Simulation summary

Calculations on C<sub>11</sub>H<sub>12</sub>O<sub>3</sub> (C2, monoclinic) with r²SCAN+rVV10 shifted to the HSE06 gap yield a direct absorption onset at α = 1 μm⁻¹ of 4.00 eV, a theoretical onset–gap separation (E<sub>onset</sub> − E<sub>gap</sub>) of 0.34 eV, a direct absorption onset at α = 10 μm⁻¹ of 4.37 eV, an absorption coefficient at 589 nm from direct transitions of 0.00 per μm and an ideal solar cell efficiency for a 0.5 μm thick absorber with direct absorption only of 0.0 %.
Calculations on Zr2I3Cl3 (Amm2) with r²SCAN+rVV10 yield an avg. Bader charge (Zr) of 1.82 e, an avg. Bader charge (I) of -0.53 e and an avg. Bader charge (Cl) of -0.69 e.
Calculations on BaN<sub>6</sub> (P2<sub>1</sub>/m, monoclinic) with r2SCAN yield a non-SOC r2SCAN band gap of 4.26 eV.
With r2SCAN, we obtain for RuMgBi<sub>2</sub>O<sub>6</sub> (P2<sub>1</sub>/c, monoclinic) a number of electrons in occupied 6s states per Bi atom of 1.8, an occupied Bi 6s band centre relative to the VBM of -9.34 eV, a number of electrons in occupied 6p states per Bi atom of 1.3, an occupied Bi 6p band centre relative to the VBM of -4.79 eV, a number of electrons in occupied 4d states per Ru atom of 5.9 and an occupied Ru 4d band centre relative to the VBM of -3.41 eV.
With r²SCAN+rVV10, we obtain for Sm<sub>2</sub>Te<sub>5</sub> (Cmcm, orthorhombic) a CIE 1976 lightness of 64, a CIELAB a* of 23, a b* of 0.00 and a chroma (C*<sub>ab</sub>) of 23.
Calculations on Bi<sub>2</sub>Y<sub>5</sub>Sb<sub>2</sub> (Cmce, orthorhombic) with r²SCAN+rVV10 yield a magnetization of 0.11 T and an electron spin polarisation at ε<sub>F</sub> of 3 %.
Calculations on InScLa (P4/nmm, tetragonal) with r2SCAN yield a La magnetic moment of 0.24 μB, a Sc magnetic moment of 0.35 μB and an In magnetic moment of -0.08 μB.
With r²SCAN+rVV10, we obtain for NpBa<sub>2</sub>LiS<sub>6</sub> (C2/m, monoclinic) a volume of 24.3 A^3/atom.
Calculations on Ga<sub>4</sub>Zn<sub>3</sub>La (P4/mmm, tetragonal) with r2SCAN yield an unscreened intraband plasma energy of 4.97 eV, a lowest of the three principal unscreened plasma energies of 3.42 eV, a lowest-energy plasmon of 13.34 eV, a localised surface plasmon Q factor (−ε<sub>1</sub>/ε<sub>2</sub>) for 633 nm light of 0.09, a solar absorptivity of the opaque material of 33 % and a visible light transmission (VLT) through a 10 nm film of 15 %.
Calculations on GaIr<sub>2</sub>Mn<sub>2</sub>Ti<sub>2</sub>Ge (P-4m2, tetragonal) with r2SCAN yield an average volume of titanium atoms by Bader partitioning of 9.6 Å³, an average volume of manganese atoms by Bader partitioning of 12.0 Å³, an average volume of iridium atoms by Bader partitioning of 21.8 Å³, an average volume of gallium atoms by Bader partitioning of 13.3 Å³ and an average volume of germanium atoms by Bader partitioning of 15.1 Å³.
Calculations on Ga<sub>3</sub>Cu<sub>4</sub> (R-3, rhombohedral) with r2SCAN yield an electric field gradient (EFG) V<sub>zz</sub> at gallium nuclei of -2.23 ×10²¹ V/m², an electric field gradient asymmetry η at the gallium nucleus of 0.82, an abs(C<sub>Q</sub>) for Ga of 9.23 MHz and a position of the highest-frequency peak in the gallium NQR spectrum of 5.11 MHz.
Calculations on Ra<sub>3</sub>Fe<sub>2</sub>CmO<sub>9</sub> (P-3m1, trigonal) with r²SCAN+U yield a volume of 14.3 A^3/atom.
Calculations on G-phase Co<sub>16</sub>Hf<sub>6</sub>Si<sub>7</sub> with r2SCAN yield a number of electrons in occupied 5d states per Hf atom of 3.1, a band center ε_5d − E<sub>F</sub> of occupied Hf states of -2.55 eV, a number of electrons in occupied 3d states per Co atom of 7.9, a band center ε_3d − E<sub>F</sub> of occupied Co states of -2.14 eV, a number of electrons in occupied 3p states per Si atom of 3.1 and a band center ε_3p − E<sub>F</sub> of occupied Si states of -4.35 eV.
With r²SCAN shifted to the HSE06 gap, we obtain for ordered Cs<sub>0.5</sub>Rb<sub>0.5</sub>BH<sub>4</sub> (P-3m1, trigonal) a direct absorption onset at α = 1 μm⁻¹ of 7.54 eV, a theoretical onset–gap separation (E<sub>onset</sub> − E<sub>gap</sub>) of 0.07 eV, a direct absorption onset at α = 10 μm⁻¹ of 7.68 eV, an absorption coefficient at 589 nm from direct transitions of 0.00 per μm and an ideal solar cell efficiency for a 0.5 μm thick absorber with direct absorption only of 0.0 %.
With r2SCAN, we obtain for Fe<sub>5</sub>Mn<sub>5</sub>Si<sub>6</sub> (Amm2, orthorhombic) a plasma frequency of 3.15 eV, a root-mean-square Fermi velocity of 2.89 ×10⁵ m/s, a product of resistivity and mean free path of 17.8 ×10⁻¹⁶ Ω m², a lowest plasma frequency ω<sub>p</sub> of 2.58 eV, a Drude plasma energy (maximum over directions) of 3.98 eV and a product of resistivity and electron mean free path along the most favourable axis of 10.6 ×10⁻¹⁶ Ω m².
With r²SCAN+rVV10, we obtain for InRaP (Pnma, orthorhombic) an average volume of radium atoms by Bader partitioning of 32.3 Å³, an average volume of indium atoms by Bader partitioning of 28.0 Å³ and an average volume of phosphorus atoms by Bader partitioning of 34.9 Å³.
Calculations on Pt<sub>4</sub>Ca<sub>3</sub>Ba<sub>2</sub> (P2<sub>1</sub>/c, monoclinic) with r2SCAN yield a number of electrons in occupied 5p states per Ba atom of 6.0, a band center ε_5p − E<sub>F</sub> of occupied Ba states of -13.66 eV, a number of electrons in occupied 5d states per Pt atom of 9.5 and a band center ε_5d − E<sub>F</sub> of occupied Pt states of -2.71 eV.
With r2SCAN, we obtain for Ga<sub>2</sub>Zn<sub>5</sub>Mn<sub>4</sub> (P2/m, monoclinic) a volume of 14.6 A^3/atom.
Calculations on Cu<sub>2</sub>YLa<sub>3</sub> (Pmc2<sub>1</sub>, orthorhombic) with r2SCAN yield an elastic stiffness constant C<sub>44</sub> of 12.8 GPa, an elastic stiffness constant C<sub>55</sub> of 23.7 GPa and an elastic stiffness constant C<sub>66</sub> of 25.1 GPa.
Calculations on RbClO2 (Cmcm) with r2SCAN yield a non-SOC r2SCAN band gap of 2.87 eV.
With r2SCAN, we obtain for DyErO2S (P3m1) a m<sub>e</sub>* of 0.67 m₀.
With r²SCAN+rVV10, we obtain for C14H26N2O10 (P1) an a-axis hole effective mass of 1.9 m₀ and a hole effective mass m<sub>h</sub>* at 9° from [010] of 20 m₀.
With r2SCAN, we obtain for PdRh<sub>5</sub>Y<sub>6</sub> (Cmmm, orthorhombic) a plasma frequency of 3.99 eV, a root-mean-square Fermi velocity of 5.05 ×10⁵ m/s, a product of resistivity and mean free path of 18.1 ×10⁻¹⁶ Ω m², a lowest plasma frequency ω<sub>p</sub> of 3.60 eV, a Drude plasma energy (maximum over directions) of 4.23 eV and a product of resistivity and electron mean free path along the most favourable axis of 17.1 ×10⁻¹⁶ Ω m².
With r2SCAN, we obtain for Pd<sub>2</sub>Rh<sub>2</sub>Fe<sub>5</sub> (C2/m, monoclinic) a DOS at the Fermi level of 0.71 per eV per atom.